Simulation summary

Compound; Symmetry; System; Theory; Remark; Result
SiC; P6₃mc; C PKA, 4H polytype, PKA on one of the inequivalent sites with 4 Si nearest neighbors, 192-atom supercell at 0 K, recoil toward a bonded neighbor about 3° off that bond axis, 3° from the closest bond direction, 68° from the c axis, impact parameter 0.1 Å with the Si atom 1.9 Å ahead; r2SCAN molecular dynamics; -; "greatest kinetic energy of any other atom (after a recoil of 35.7 eV) 21.6 eV; greatest kinetic energy of any other atom (after a recoil of 39.1 eV) 24.1 eV; greatest kinetic energy of any other atom (after a recoil of 42.8 eV) 26.8 eV"
the reaction Al(C2H5)2(acac)* → Al(C2H5)2* + acac* on Al/Sc-terminated Al3Sc(111); -; acac: acetylacetonate; optB88-vdW//rev-vdW-DF2; "the same calculation in rev-vdW-DF2 missed its lab check; DFT didn't follow the whole path"; "activation barrier from the adsorbed reactant 0.44 eV; energy of the transition state relative to the gas-phase reactant -1.11 eV"
amorphous HfO2 with 6.7 F per nm²; -; etch step *HfF4 + HF(g) → *HfF4-F + H (on 1 O) (HF splitting its H-F bond), at a site where one Hf atom starts bonded to O at 1.96, O at 2.03, O at 2.03, F at 2.16, F at 2.18, F at 2.25, F at 2.43 Å, 1.19 nm² cell; RPBE//r2SCAN+rVV10; "not checked against measurements; one patch of a glass that a learned potential made; one site of one small amorphous model; other bonds change too; the product isn't quite the equation's; the surface is metastable, as it has a lower form"; reaction energy (from the separated reactants to the product) -0.16 eV
OH-terminated amorphous Al₂O₃ (7.2 OH nm⁻²); -; reaction O-H* + Hf(MeCp)2Me2 → O-Hf(MeCp)2Me* + CH4 (Hf(MeCp)2Me2 = dimethylbis(methylcyclopentadienyl)hafnium), 2.22 nm² surface unit cell, gas-phase pressure of 10 Pa; transition-state theory on HSE06-D3(BJ)//r2SCAN+rVV10; "not checked against measurements; one patch of a glass that a learned potential made; the slab has a lower form"; "Arrhenius activation energy of desorption of the gaseous product (250 °C) 0.15 eV; log10 of the rate constant of desorption of the gaseous product in s⁻¹ (250 °C) 12.2"
loss of one H atom from adsorbed CHCHCHCHCH to the Co(0001) surface, leaving CHCHCHCHC* and H*; -; -; r2SCAN+rVV10//rev-vdW-DF2; the same calculation in rev-vdW-DF2 missed its lab check; activation barrier from the adsorbed reactant 0.69 eV
ruthenium boride (Ru₂B₃); P6₃/mmc; -; RPBE + Boltzmann transport; the same calculation in r2SCAN missed its lab check; "phonon-limited resistivity at 673 K (along a) 12.8 μΩ cm; phonon-limited resistivity at 673 K (along c) 26.0 μΩ cm; phonon-limited resistivity at 673 K (averaged over directions) 15.4 μΩ cm"
α-Si₃N₄; -; Cd_Si, 6c site, 4 N neighbors, mean distance 1.73 Å, chemical potentials giving the lowest formation energy: Δμ(Cd) = 0 eV, Δμ(Si) = -1.6 eV (elemental references); r2SCAN with HSE06 band edges + a polaron self-interaction correction; "not converged with the cell's size; not checked against measurements"; formation energy with Fermi level at valence band top (charge -1) 8.42 eV
Re on Ta(110) in pseudomorphic registry; -; -; RPBE; the same calculation in r2SCAN+rVV10 missed its lab check on wetting; "energy per atom to add monolayer 1 from the unstrained bulk metal (negative if it wets) 0.06 eV; energy per atom to add monolayer 2 from the unstrained bulk metal 0.63 eV; energy per atom to add monolayer 3 from the unstrained bulk metal 0.15 eV; change in surface energy from the first monolayer, against the bulk metal 0.13 J/m²; binding energy per atom of the first monolayer against free atoms (positive if bound) 6.98 eV; energy per atom to bury the first monolayer under the substrate's top layer -0.35 eV"